Computed values

formula; symmetry; functional; remark; net magnetic moment μ [μB/atom]
Sc5Si3; P63/mcm; DFT-r2SCAN; -; 0.00
UHf2C3; P-3m1; DFT-r2SCAN; -; 0.00
Co2Ti3O8; R-3m; r²SCAN+U; -; 0.00
Au5Bi2Sb4; P-3m1; DFT (LDA); -; 0.00
LaV2ReO10; I4/m; r²SCAN+rVV10; -; 0.00
TlTaF6; R-3; r²SCANh; -; 0.00
VRuSi; Pnma; DFT-r2SCAN; -; 0.00
Li2Ni2Ga3; C2/m; DFT-r2SCAN; -; 0.00
Ca3TeO6; R-3; DFT-r2SCAN; -; 0.00
LiV6O7; R-3; DFT-r2SCAN; -; 0.00
Ti11Mo10Al59; P2/m; DFT-r2SCAN; the magnetic order is undecided; 0.02
Nb2SnB3; Cmmm; DFT-r2SCAN; -; 0.00
Nb3Bi; Pm-3n; DFT-r2SCAN; -; 0.00
Cr5Si2O12; P-1; r²SCAN+U+rVV10; -; 0.00
InGaTe3; Cc; DFT-HSE06; -; 0.00
CsAg2CdAlS4; P2/c; r²SCAN+rVV10; -; 0.00